{"formula": "GaHfPd", "sg": "No. 187", "xc": "SG4", "remark": "doubtful", "mean Fermi velocity [10⁵ m/s]": 4.648}
{"formula": "AlZn₃", "sg": "No. 12", "case": "+2% isotropic strain within the (010) plane", "xc": "r²SCAN-L", "remark": "doubtful", "mean Fermi velocity [10⁵ m/s]": 13.11, "energy relative to the unstrained cell [meV/atom]": 5.396}